Relaxed structures from a DFT study of the reaction SiH3* → SiH2* + H* (further dissociation; following SiH3(NiPr2) → SiH3* + NiPr2*; the grafted Si is bonded to one N of the surface) on bare β-Si3N4(0001)

They can include metastable forms, forms that only their symmetry keeps from distorting, and reference structures, such as a clean host or a free molecule. Many lattices were held, and may come from another functional. Learned potentials proposed many of the starting structures, and made any amorphous part.

A slab (6 C, 35 H, 61 N and 46 Si atoms), relaxed in r2SCAN+rVV10 with the first 60 atoms held:
148
Lattice="13.1581 0 0 -6.5791 11.3953 0 0 0 25" pbc="T T F"
H 10.907 0.976 6
H 6.859 1.361 6
H 1.971 1.461 6
H 4.328 4.775 6
H 0.28 5.159 6
H 8.55 5.26 6
H -2.251 8.573 6
H 6.859 8.958 6
H 1.971 9.058 6
H 4.546 1.866 6.36
H -0.657 2.727 6.36
H 9.269 3.005 6.359
H -2.033 5.664 6.36
H 5.922 6.525 6.36
H 2.689 6.803 6.359
H 4.546 9.463 6.36
H -0.657 10.323 6.36
H -3.89 10.602 6.359
N 8.772 0 7.197
Si 10.487 0.212 7.197
Si 7.731 1.379 7.197
Si 1.52 2.207 7.197
N -0.203 2.392 7.197
N 4.609 2.426 7.197
N 8.752 2.779 7.197
N 2.193 3.798 7.197
Si 3.908 4.011 7.197
Si 1.152 5.177 7.197
Si 8.099 6.006 7.197
N -1.97 6.225 7.197
N 6.376 6.191 7.197
N 2.173 6.577 7.197
N -4.386 7.597 7.197
Si -2.672 7.809 7.197
Si 7.731 8.975 7.197
Si 1.52 9.804 7.197
N -0.203 9.989 7.197
N 4.609 10.023 7.197
N -4.406 10.375 7.197
N 4.386 0 8.649
N 10.985 1.02 8.649
N 1.97 1.372 8.649
N 6.783 1.406 8.649
Si 5.059 1.591 8.649
Si -1.152 2.42 8.649
Si 9.251 3.586 8.649
N -2.193 3.799 8.649
N 4.406 4.818 8.649
N 0.203 5.205 8.649
N 8.549 5.171 8.649
Si -1.52 5.389 8.649
Si 5.427 6.218 8.649
Si 2.672 7.384 8.649
N 4.386 7.597 8.649
N -2.173 8.617 8.649
N 1.97 8.969 8.649
N 6.782 9.003 8.649
Si 5.059 9.188 8.649
Si -1.152 10.017 8.649
Si -3.908 11.183 8.649
N 8.786 0.013 10.132
Si 10.517 0.217 10.14
Si 7.745 1.4 10.068
Si 1.485 2.197 10.085
N -0.233 2.364 10.096
N 4.655 2.408 10.117
N 8.736 2.814 10.102
N 2.19 3.793 10.128
Si 3.92 3.971 10.069
Si 1.164 5.202 10.071
Si 8.074 6.021 10.061
N -1.928 6.22 10.108
N 6.349 6.16 10.105
N 2.163 6.617 10.108
N -4.384 7.606 10.119
Si -2.652 7.789 10.076
Si 7.75 9.011 10.087
Si 1.502 9.815 10.07
N -0.223 9.951 10.109
N 4.636 10.021 10.107
N -4.42 10.422 10.117
N 6.821 1.299 11.537
N 4.332 4.815 11.537
N 0.236 5.172 11.537
N 8.596 5.249 11.522
N 6.792 8.93 11.54
N 2.071 9.05 11.535
Si 5.071 9.138 11.525
N 11.014 0.966 11.646
N 2.015 1.423 11.563
Si 5.09 1.56 11.641
Si -1.172 2.435 11.608
Si 9.229 3.624 11.607
N 10.938 3.805 11.553
Si -1.504 5.378 11.63
Si 5.415 6.176 11.617
Si 2.655 7.404 11.623
N 4.385 7.572 11.587
N -2.243 8.626 11.554
Si -1.152 10.002 11.643
N -2.194 11.38 11.608
Si -3.915 11.181 11.658
Si 7.993 1.43 12.762
Si 1.359 2.374 12.809
Si 3.899 3.765 12.794
Si 1.385 5.254 12.784
Si 7.918 6.15 12.778
Si -2.736 7.562 12.778
Si 1.404 10.022 12.761
N -0.207 2.614 12.946
Si 7.823 9.05 12.922
N 4.663 2.383 13.046
N 8.675 2.862 12.989
N 6.334 6.146 13.026
N -1.962 6.182 13.036
N 2.191 6.621 13.037
N 4.651 9.926 13.037
N -0.179 10.008 13.016
N -4.456 10.399 13.037
Si 10.69 0.184 13.189
N 8.868 0.021 13.261
N 2.235 3.813 13.272
N 8.757 7.582 13.25
H 6.681 8.813 14.18
H 4.594 7.501 14.271
Si 5.05 8.884 14.333
H 1.303 0.976 14.41
H 9.927 2.342 14.461
N 11.322 0.84 14.653
H 6.275 10.859 14.834
H -1.211 3.538 14.993
C 12.552 0.387 15.336
C 0.697 1.234 15.309
C 10.522 1.933 15.279
H 0.531 2.302 15.393
H 4.877 9.451 15.673
C 11.316 3.133 15.786
H 9.035 0.52 16.029
H 1.338 0.909 16.135
H 10.601 3.91 16.075
C 9.518 1.452 16.335
H 8.736 2.211 16.448
H -1.235 2.911 16.668
C 12.298 0.059 16.817
H 4.769 10.941 16.965
H 6.523 10.818 17.198
H 9.968 1.302 17.318
H 12.284 0.968 17.422

A slab (6 C, 35 H, 61 N and 46 Si atoms), relaxed in r2SCAN+rVV10 with the first 60 atoms held:
148
Lattice="13.1581 0 0 -6.5791 11.3953 0 0 0 25" pbc="T T F"
H 10.907 0.976 6
H 6.859 1.361 6
H 1.971 1.461 6
H 4.328 4.775 6
H 0.28 5.159 6
H 8.55 5.26 6
H -2.251 8.573 6
H 6.859 8.958 6
H 1.971 9.058 6
H 4.546 1.866 6.36
H -0.657 2.727 6.36
H 9.269 3.005 6.359
H -2.033 5.664 6.36
H 5.922 6.525 6.36
H 2.689 6.803 6.359
H 4.546 9.463 6.36
H -0.657 10.323 6.36
H -3.89 10.602 6.359
N 8.772 0 7.197
Si 10.487 0.212 7.197
Si 7.731 1.379 7.197
Si 1.52 2.207 7.197
N -0.203 2.392 7.197
N 4.609 2.426 7.197
N 8.752 2.779 7.197
N 2.193 3.798 7.197
Si 3.908 4.011 7.197
Si 1.152 5.177 7.197
Si 8.099 6.006 7.197
N -1.97 6.225 7.197
N 6.376 6.191 7.197
N 2.173 6.577 7.197
N -4.386 7.597 7.197
Si -2.672 7.809 7.197
Si 7.731 8.975 7.197
Si 1.52 9.804 7.197
N -0.203 9.989 7.197
N 4.609 10.023 7.197
N -4.406 10.375 7.197
N 4.386 0 8.649
N 10.985 1.02 8.649
N 1.97 1.372 8.649
N 6.783 1.406 8.649
Si 5.059 1.591 8.649
Si -1.152 2.42 8.649
Si 9.251 3.586 8.649
N -2.193 3.799 8.649
N 4.406 4.818 8.649
N 0.203 5.205 8.649
N 8.549 5.171 8.649
Si -1.52 5.389 8.649
Si 5.427 6.218 8.649
Si 2.672 7.384 8.649
N 4.386 7.597 8.649
N -2.173 8.617 8.649
N 1.97 8.969 8.649
N 6.782 9.003 8.649
Si 5.059 9.188 8.649
Si -1.152 10.017 8.649
Si -3.908 11.183 8.649
N 8.796 0.022 10.123
Si 7.752 1.407 10.071
Si 1.475 2.203 10.075
N -0.251 2.349 10.124
N 4.688 2.424 10.121
N 8.716 2.847 10.123
N 2.202 3.8 10.126
Si 3.933 3.967 10.07
Si 1.156 5.188 10.066
Si 8.069 6.014 10.08
N -1.957 6.193 10.113
N 6.342 6.172 10.113
N 2.15 6.603 10.091
N 8.772 7.592 10.123
Si -2.653 7.782 10.072
Si 7.764 9.024 10.089
Si 1.503 9.828 10.06
N -0.215 9.957 10.096
N 4.623 10.012 10.093
N -4.388 10.417 10.101
Si 10.525 0.206 10.158
N 6.856 1.28 11.549
N 2.058 1.448 11.518
N 0.208 5.103 11.519
N 4.342 7.587 11.543
N -2.228 8.629 11.526
N 2.026 9.031 11.513
N 6.829 9.01 11.525
Si 5.111 9.158 11.503
N 4.433 0.006 11.555
Si 5.137 1.564 11.639
N 10.907 3.763 11.611
N 4.376 4.807 11.564
Si -1.527 5.343 11.635
N 8.419 5.251 11.635
Si 5.356 6.222 11.553
Si 2.595 7.404 11.591
Si -1.146 10.003 11.624
Si -3.857 11.211 11.616
N 11.044 0.845 11.721
Si -1.196 2.358 11.675
Si 9.178 3.62 11.676
Si 8.049 1.352 12.77
Si 1.378 2.329 12.789
Si 3.891 3.735 12.797
Si 1.351 5.207 12.763
Si 7.873 6.359 12.81
Si -2.714 7.586 12.766
Si 1.363 9.957 12.77
N 4.69 2.378 13.047
N -0.189 2.518 13.009
N 8.673 2.803 13.037
N -1.974 6.184 13.016
N 2.115 6.596 12.974
N 6.218 6.599 13.049
Si 7.82 9.232 12.996
N -0.218 9.964 13.025
N -4.36 10.519 13.015
N 4.678 9.645 13.097
N -4.359 7.692 13.237
N 2.295 11.305 13.241
N 2.229 3.787 13.259
Si 4.135 11.313 13.261
Si 5.084 8.002 13.91
H 3.858 7.246 14.143
H 6.921 9.103 14.135
H 10.262 2.321 14.362
H 0.868 0.475 14.738
N 11.236 0.548 14.752
H 5.717 10.229 15.115
H 5.69 8.179 15.246
C 10.613 1.799 15.254
H -0.737 2.996 15.333
C 5.586 11.187 15.614
C 0.42 0.368 15.729
H 8.745 0.762 15.735
C 11.553 2.777 15.952
C 9.371 1.567 16.127
H 8.774 2.484 16.144
H 11.005 3.711 16.109
H 0.453 1.323 16.252
H -5.529 11.055 16.278
H -1.284 2.423 16.935
H 4.014 10.434 16.919
C 5.017 10.864 16.994
H 9.628 1.32 17.159
H 5.666 10.135 17.487
H 11.547 0.35 17.638

A slab (6 C, 35 H, 61 N and 46 Si atoms), relaxed in r2SCAN+rVV10 with the first 60 atoms held:
148
Lattice="13.1581 0 0 -6.5791 11.3953 0 0 0 25" pbc="T T F"
H 10.907 0.976 6
H 6.859 1.361 6
H 1.971 1.461 6
H 4.328 4.775 6
H 0.28 5.159 6
H 8.55 5.26 6
H -2.251 8.573 6
H 6.859 8.958 6
H 1.971 9.058 6
H 4.546 1.866 6.36
H -0.657 2.727 6.36
H 9.269 3.005 6.359
H -2.033 5.664 6.36
H 5.922 6.525 6.36
H 2.689 6.803 6.359
H 4.546 9.463 6.36
H -0.657 10.323 6.36
H -3.89 10.602 6.359
N 8.772 0 7.197
Si 10.487 0.212 7.197
Si 7.731 1.379 7.197
Si 1.52 2.207 7.197
N -0.203 2.392 7.197
N 4.609 2.426 7.197
N 8.752 2.779 7.197
N 2.193 3.798 7.197
Si 3.908 4.011 7.197
Si 1.152 5.177 7.197
Si 8.099 6.006 7.197
N -1.97 6.225 7.197
N 6.376 6.191 7.197
N 2.173 6.577 7.197
N -4.386 7.597 7.197
Si -2.672 7.809 7.197
Si 7.731 8.975 7.197
Si 1.52 9.804 7.197
N -0.203 9.989 7.197
N 4.609 10.023 7.197
N -4.406 10.375 7.197
N 4.386 0 8.649
N 10.985 1.02 8.649
N 1.97 1.372 8.649
N 6.783 1.406 8.649
Si 5.059 1.591 8.649
Si -1.152 2.42 8.649
Si 9.251 3.586 8.649
N -2.193 3.799 8.649
N 4.406 4.818 8.649
N 0.203 5.205 8.649
N 8.549 5.171 8.649
Si -1.52 5.389 8.649
Si 5.427 6.218 8.649
Si 2.672 7.384 8.649
N 4.386 7.597 8.649
N -2.173 8.617 8.649
N 1.97 8.969 8.649
N 6.782 9.003 8.649
Si 5.059 9.188 8.649
Si -1.152 10.017 8.649
Si -3.908 11.183 8.649
N 8.79 0.019 10.117
Si 10.513 0.214 10.146
Si 7.751 1.407 10.066
Si 1.486 2.18 10.083
N -0.234 2.358 10.117
N 4.661 2.416 10.115
N 8.755 2.816 10.107
N 2.196 3.78 10.125
Si 3.926 3.966 10.065
Si 1.155 5.149 10.065
Si 8.077 6.017 10.077
N -1.918 6.212 10.115
N 6.325 6.192 10.132
N 2.18 6.559 10.063
N 8.768 7.598 10.111
Si -2.656 7.787 10.076
Si 7.756 9.018 10.106
Si 1.481 9.84 10.063
N -0.23 9.966 10.102
N 4.621 10.004 10.096
N -4.413 10.425 10.11
N 6.815 1.314 11.519
N 2.067 1.438 11.541
N 4.322 4.833 11.538
N 8.587 5.233 11.542
Si 2.546 7.408 11.482
N -2.25 8.629 11.53
N 1.978 9.006 11.485
Si 5.143 9.235 11.538
Si 5.097 1.546 11.628
Si 9.252 3.608 11.633
N -2.179 3.789 11.596
N 0.285 5.211 11.57
N 6.811 8.966 11.557
N -2.173 11.377 11.595
N 11.027 0.908 11.677
Si -1.164 2.38 11.662
Si -1.491 5.383 11.651
Si 5.444 6.149 11.664
Si -1.145 9.987 11.653
Si -3.891 11.166 11.663
N 4.329 7.619 11.83
Si 7.981 1.4 12.744
Si 1.411 2.372 12.787
Si 3.933 3.761 12.798
Si 1.436 5.283 12.81
Si 7.944 6.186 12.8
Si -2.725 7.581 12.776
Si 1.392 9.848 12.904
N 4.673 2.373 13.04
N -0.159 2.538 13.002
N 8.741 2.792 12.996
N -1.915 6.215 13.038
N 2.263 6.685 13.007
N 4.449 9.826 12.994
N -0.216 9.883 13.032
N -4.444 10.438 13.03
N 6.348 6.138 13.058
Si 7.764 9.11 13.082
Si 10.536 0.102 13.206
N -4.371 7.599 13.233
N 2.186 11.363 13.204
N 2.266 3.842 13.279
Si 3.781 8.288 13.512
H 2.311 8.935 13.981
H 6.802 8.946 14.178
H 6.352 11.285 14.342
H 10.978 3.381 14.648
N 11.053 0.675 14.72
H 4.278 7.66 14.734
H 9.242 1.587 15.023
C 12.366 0.206 15.229
H 0.086 2.196 15.362
C 10.198 1.558 15.545
C 10.653 3.017 15.624
H 5.042 9.607 15.716
C 0.068 1.263 15.92
H 9.807 3.631 15.947
H 1.089 0.873 16.004
C 5.673 10.384 16.152
H -1.698 3.163 16.344
H 6.665 9.955 16.32
C 9.893 1 16.934
H -0.284 1.471 16.934
H 2.95 11.366 16.881
H 5.256 10.651 17.123
H 9.115 1.614 17.397
H 10.762 1.029 17.594

A slab (6 C, 35 H, 61 N and 46 Si atoms), relaxed in r2SCAN+rVV10 with the first 60 atoms held:
148
Lattice="13.1581 0 0 -6.5791 11.3953 0 0 0 25" pbc="T T F"
H 10.907 0.976 6
H 6.859 1.361 6
H 1.971 1.461 6
H 4.328 4.775 6
H 0.28 5.159 6
H 8.55 5.26 6
H -2.251 8.573 6
H 6.859 8.958 6
H 1.971 9.058 6
H 4.546 1.866 6.36
H -0.657 2.727 6.36
H 9.269 3.005 6.359
H -2.033 5.664 6.36
H 5.922 6.525 6.36
H 2.689 6.803 6.359
H 4.546 9.463 6.36
H -0.657 10.323 6.36
H -3.89 10.602 6.359
N 8.772 0 7.197
Si 10.487 0.212 7.197
Si 7.731 1.379 7.197
Si 1.52 2.207 7.197
N -0.203 2.392 7.197
N 4.609 2.426 7.197
N 8.752 2.779 7.197
N 2.193 3.798 7.197
Si 3.908 4.011 7.197
Si 1.152 5.177 7.197
Si 8.099 6.006 7.197
N -1.97 6.225 7.197
N 6.376 6.191 7.197
N 2.173 6.577 7.197
N -4.386 7.597 7.197
Si -2.672 7.809 7.197
Si 7.731 8.975 7.197
Si 1.52 9.804 7.197
N -0.203 9.989 7.197
N 4.609 10.023 7.197
N -4.406 10.375 7.197
N 4.386 0 8.649
N 10.985 1.02 8.649
N 1.97 1.372 8.649
N 6.783 1.406 8.649
Si 5.059 1.591 8.649
Si -1.152 2.42 8.649
Si 9.251 3.586 8.649
N -2.193 3.799 8.649
N 4.406 4.818 8.649
N 0.203 5.205 8.649
N 8.549 5.171 8.649
Si -1.52 5.389 8.649
Si 5.427 6.218 8.649
Si 2.672 7.384 8.649
N 4.386 7.597 8.649
N -2.173 8.617 8.649
N 1.97 8.969 8.649
N 6.782 9.003 8.649
Si 5.059 9.188 8.649
Si -1.152 10.017 8.649
Si -3.908 11.183 8.649
N 8.791 0.019 10.116
Si 7.751 1.408 10.067
Si 1.487 2.178 10.085
N -0.234 2.359 10.118
N 4.662 2.415 10.114
N 8.756 2.817 10.106
N 2.195 3.778 10.126
Si 3.925 3.964 10.064
Si 1.154 5.146 10.066
Si 8.08 6.02 10.075
N -1.916 6.211 10.117
N 6.327 6.191 10.129
N 2.18 6.553 10.057
N -4.39 7.602 10.112
Si -2.655 7.787 10.077
Si 7.753 9.021 10.11
Si 1.481 9.843 10.061
N -0.23 9.968 10.1
N 4.621 10.002 10.099
N -4.415 10.427 10.109
Si 10.514 0.214 10.151
N 6.818 1.313 11.521
N 2.067 1.44 11.546
N 4.324 4.829 11.535
N 8.591 5.238 11.539
Si 2.549 7.412 11.462
N -2.247 8.628 11.531
N 1.973 9.003 11.481
Si 5.135 9.22 11.541
Si 5.101 1.546 11.627
Si 9.249 3.612 11.63
N -2.177 3.789 11.6
N 0.294 5.227 11.579
N 6.807 8.968 11.562
N -2.171 11.379 11.59
N 11.032 0.908 11.688
Si -1.157 2.381 11.668
Si -1.491 5.385 11.657
Si 5.446 6.144 11.658
Si -1.143 9.989 11.653
Si -3.887 11.166 11.66
N 4.328 7.604 11.814
Si 7.987 1.401 12.749
Si 1.416 2.383 12.789
Si 3.942 3.762 12.799
Si 1.449 5.298 12.814
Si 7.943 6.185 12.799
Si -2.728 7.584 12.778
Si 1.394 9.853 12.905
N 4.673 2.369 13.041
N -0.153 2.551 13.007
N 8.715 2.81 12.99
N -1.918 6.217 13.042
N 2.284 6.705 13.007
N 4.413 9.787 12.99
N -0.214 9.89 13.031
N -4.426 10.424 13.022
N 6.346 6.134 13.054
Si 7.766 9.112 13.085
Si 10.564 0.07 13.208
N -4.374 7.597 13.235
N 2.199 11.365 13.191
N 2.275 3.855 13.281
Si 3.736 8.24 13.505
H 2.279 8.938 13.99
H 6.81 8.96 14.192
H 10.493 2.527 14.335
N 11.162 0.613 14.706
H 4.257 7.67 14.747
H 0.712 0.246 14.892
H 5.348 10.13 15.039
C 10.718 1.935 15.225
H -0.462 2.8 15.448
H 8.687 1.194 15.587
C 5.316 11.071 15.59
C 0.202 0.037 15.835
C 9.414 1.875 16.035
C -1.395 2.723 16.005
H 8.966 2.872 16.065
H -1.783 3.734 16.161
H -5.87 10.574 16.289
H 0.324 0.886 16.508
H 3.55 10.498 16.734
C 4.596 10.768 16.904
H -1.2 2.294 16.991
H 9.582 1.552 17.065
H 5.094 9.929 17.399
H 11.2 0.219 17.593

A slab (6 C, 35 H, 61 N and 46 Si atoms), relaxed in r2SCAN+rVV10 with the first 60 atoms held:
148
Lattice="13.1581 0 0 -6.5791 11.3953 0 0 0 25" pbc="T T F"
H 10.907 0.976 6
H 6.859 1.361 6
H 1.971 1.461 6
H 4.328 4.775 6
H 0.28 5.159 6
H 8.55 5.26 6
H -2.251 8.573 6
H 6.859 8.958 6
H 1.971 9.058 6
H 4.546 1.866 6.36
H -0.657 2.727 6.36
H 9.269 3.005 6.359
H -2.033 5.664 6.36
H 5.922 6.525 6.36
H 2.689 6.803 6.359
H 4.546 9.463 6.36
H -0.657 10.323 6.36
H -3.89 10.602 6.359
N 8.772 0 7.197
Si 10.487 0.212 7.197
Si 7.731 1.379 7.197
Si 1.52 2.207 7.197
N -0.203 2.392 7.197
N 4.609 2.426 7.197
N 8.752 2.779 7.197
N 2.193 3.798 7.197
Si 3.908 4.011 7.197
Si 1.152 5.177 7.197
Si 8.099 6.006 7.197
N -1.97 6.225 7.197
N 6.376 6.191 7.197
N 2.173 6.577 7.197
N -4.386 7.597 7.197
Si -2.672 7.809 7.197
Si 7.731 8.975 7.197
Si 1.52 9.804 7.197
N -0.203 9.989 7.197
N 4.609 10.023 7.197
N -4.406 10.375 7.197
N 4.386 0 8.649
N 10.985 1.02 8.649
N 1.97 1.372 8.649
N 6.783 1.406 8.649
Si 5.059 1.591 8.649
Si -1.152 2.42 8.649
Si 9.251 3.586 8.649
N -2.193 3.799 8.649
N 4.406 4.818 8.649
N 0.203 5.205 8.649
N 8.549 5.171 8.649
Si -1.52 5.389 8.649
Si 5.427 6.218 8.649
Si 2.672 7.384 8.649
N 4.386 7.597 8.649
N -2.173 8.617 8.649
N 1.97 8.969 8.649
N 6.782 9.003 8.649
Si 5.059 9.188 8.649
Si -1.152 10.017 8.649
Si -3.908 11.183 8.649
N 8.791 0.02 10.116
Si 7.75 1.407 10.067
Si 1.487 2.178 10.085
N -0.234 2.359 10.118
N 4.662 2.415 10.114
N 8.755 2.817 10.106
N 2.195 3.779 10.126
Si 3.925 3.964 10.064
Si 1.154 5.147 10.066
Si 8.08 6.021 10.075
N -1.916 6.211 10.117
N 6.327 6.191 10.129
N 2.179 6.554 10.058
N -4.39 7.602 10.111
Si -2.655 7.787 10.077
Si 7.754 9.021 10.109
Si 1.481 9.843 10.061
N -0.23 9.967 10.1
N 4.621 10.003 10.099
N -4.415 10.427 10.109
Si 10.514 0.215 10.15
N 6.818 1.311 11.521
N 2.066 1.439 11.545
N 4.324 4.83 11.535
N 8.591 5.239 11.539
Si 2.549 7.413 11.464
N -2.247 8.628 11.531
N 1.975 9.004 11.481
Si 5.136 9.222 11.541
Si 5.101 1.546 11.627
Si 9.248 3.613 11.629
N -2.178 3.788 11.601
N 0.293 5.225 11.578
N 6.807 8.968 11.562
N -2.171 11.378 11.591
N 11.031 0.909 11.687
Si -1.157 2.382 11.667
Si -1.491 5.385 11.657
Si 5.446 6.144 11.658
Si -1.142 9.989 11.653
Si -3.887 11.166 11.66
N 4.329 7.606 11.816
Si 7.987 1.401 12.748
Si 1.417 2.383 12.788
Si 3.943 3.762 12.799
Si 1.449 5.297 12.814
Si 7.942 6.184 12.799
Si -2.727 7.584 12.778
Si 1.396 9.854 12.906
N 4.674 2.37 13.041
N -0.152 2.551 13.006
N 8.71 2.813 12.989
N -1.916 6.217 13.042
N 2.283 6.704 13.008
N 4.417 9.791 12.992
N -0.212 9.891 13.03
N -4.426 10.424 13.021
N 6.346 6.133 13.055
Si 7.766 9.112 13.084
Si 10.566 0.073 13.208
N -4.374 7.597 13.235
N 2.201 11.366 13.192
N 2.275 3.854 13.279
Si 3.742 8.244 13.506
H 2.283 8.938 13.986
H 6.812 8.961 14.193
H 10.482 2.536 14.329
N 11.164 0.626 14.703
H 4.263 7.672 14.747
H 0.723 0.279 14.848
H 5.371 10.154 15.04
C 10.712 1.947 15.219
H -0.474 2.825 15.437
H 8.687 1.195 15.584
C 5.341 11.1 15.583
C 0.229 0.08 15.801
C 9.411 1.879 16.032
C -1.405 2.744 15.995
H 8.957 2.874 16.065
H -1.8 3.753 16.147
H -5.83 10.625 16.256
H 0.356 0.937 16.462
H 3.598 10.524 16.76
C 4.645 10.805 16.911
H -1.206 2.321 16.983
H 9.583 1.554 17.06
H 5.157 9.974 17.406
H 11.253 0.261 17.593

A slab (6 C, 35 H, 61 N and 46 Si atoms), relaxed in r2SCAN+rVV10 with the first 60 atoms held:
148
Lattice="13.1581 0 0 -6.5791 11.3953 0 0 0 25" pbc="T T F"
H 10.907 0.976 6
H 6.859 1.361 6
H 1.971 1.461 6
H 4.328 4.775 6
H 0.28 5.159 6
H 8.55 5.26 6
H -2.251 8.573 6
H 6.859 8.958 6
H 1.971 9.058 6
H 4.546 1.866 6.36
H -0.657 2.727 6.36
H 9.268 3.005 6.359
H -2.033 5.664 6.36
H 5.922 6.525 6.36
H 2.69 6.803 6.359
H 4.546 9.463 6.36
H -0.657 10.323 6.36
H -3.89 10.602 6.359
N 8.772 0 7.197
Si 10.487 0.212 7.197
Si 7.731 1.378 7.197
Si 1.52 2.207 7.197
N -0.203 2.392 7.197
N 4.609 2.426 7.197
N 8.752 2.779 7.197
N 2.193 3.798 7.197
Si 3.908 4.011 7.197
Si 1.152 5.177 7.197
Si 8.099 6.006 7.197
N -1.97 6.225 7.197
N 6.376 6.19 7.197
N 2.173 6.577 7.197
N -4.386 7.597 7.197
Si -2.672 7.809 7.197
Si 7.731 8.975 7.197
Si 1.52 9.804 7.197
N -0.203 9.989 7.197
N 4.609 10.023 7.197
N -4.406 10.375 7.197
N 4.386 0 8.649
N 10.985 1.02 8.649
N 1.97 1.372 8.649
N 6.782 1.406 8.649
Si 5.059 1.591 8.649
Si -1.152 2.42 8.649
Si 9.251 3.586 8.649
N -2.193 3.798 8.649
N 4.406 4.818 8.649
N 0.203 5.205 8.649
N 8.549 5.171 8.649
Si -1.52 5.39 8.649
Si 5.427 6.218 8.649
Si 2.672 7.384 8.649
N 4.386 7.597 8.649
N -2.173 8.617 8.649
N 1.97 8.969 8.649
N 6.782 9.003 8.649
Si 5.059 9.188 8.649
Si -1.152 10.017 8.649
Si -3.908 11.183 8.649
N 8.791 0.019 10.117
Si 7.75 1.407 10.067
Si 1.487 2.178 10.085
N -0.234 2.359 10.119
N 4.662 2.416 10.115
N 8.755 2.817 10.106
N 2.195 3.778 10.126
Si 3.925 3.964 10.065
Si 1.154 5.146 10.066
Si 8.079 6.021 10.075
N -1.917 6.211 10.117
N 6.327 6.191 10.13
N 2.179 6.554 10.058
N -4.39 7.602 10.112
Si -2.655 7.788 10.077
Si 7.753 9.021 10.11
Si 1.481 9.843 10.061
N -0.23 9.967 10.101
N 4.621 10.003 10.1
N -4.415 10.427 10.109
Si 10.514 0.215 10.151
N 6.818 1.312 11.521
N 2.067 1.439 11.546
N 4.323 4.83 11.535
N 8.591 5.239 11.539
Si 2.549 7.412 11.465
N -2.247 8.628 11.531
N 1.975 9.004 11.482
Si 5.136 9.222 11.542
Si 5.101 1.546 11.628
Si 9.248 3.612 11.63
N -2.178 3.788 11.601
N 0.292 5.224 11.578
N 6.807 8.968 11.563
N -2.171 11.378 11.591
N 11.03 0.909 11.687
Si -1.157 2.382 11.668
Si -1.491 5.385 11.657
Si 5.446 6.145 11.659
Si -1.142 9.988 11.653
Si -3.886 11.165 11.66
N 4.328 7.606 11.817
Si 7.987 1.401 12.749
Si 1.417 2.382 12.789
Si 3.941 3.762 12.799
Si 1.448 5.296 12.814
Si 7.943 6.185 12.799
Si -2.728 7.584 12.778
Si 1.395 9.854 12.905
N 4.673 2.37 13.041
N -0.152 2.551 13.007
N 8.71 2.813 12.99
N -1.918 6.218 13.042
N 2.281 6.703 13.007
N 4.416 9.791 12.993
N -0.213 9.888 13.031
N -4.424 10.423 13.021
N 6.346 6.134 13.055
Si 7.767 9.112 13.085
Si 10.565 0.073 13.208
N -4.374 7.596 13.236
N 2.2 11.366 13.193
N 2.275 3.854 13.281
Si 3.739 8.244 13.506
H 2.282 8.937 13.988
H 6.812 8.963 14.193
H 10.484 2.536 14.323
N 11.162 0.626 14.703
H 4.259 7.67 14.747
H 0.72 0.254 14.849
H 5.359 10.15 15.05
C 10.711 1.948 15.215
H -0.478 2.833 15.435
H 8.686 1.194 15.578
C 5.332 11.1 15.587
C 0.221 0.074 15.804
C 9.407 1.884 16.023
C -1.409 2.748 15.993
H 8.951 2.877 16.046
H -1.807 3.756 16.143
H -5.844 10.626 16.276
H 0.35 0.943 16.45
H 3.585 10.538 16.765
C 4.633 10.815 16.915
H -1.209 2.326 16.981
H 9.575 1.567 17.054
H 5.14 9.986 17.417
H 11.243 0.277 17.591
